Calculated properties

DFT-r2SCAN gives substitutional P at the Ir site of the Σ5 (310)[001] symmetric tilt grain boundary in CsCl-type IrAl (Γ = 1/0.85 atoms/nm²) (remark: not checked against measurements; the solute relaxes over 1 Å off that site) an E_seg,min (from a substitutional site in bulk IrAl, negative if bound) of -2.31 eV.